Calculated properties

[r2SCAN] PrNiO3 [R-3c, rhombohedral]: density of states within about 0.2 eV of the Fermi level = 0.958 states/eV per atom, spin polarisation near the Fermi level = 100 %, largest spin moment on one atom = 1.661 μB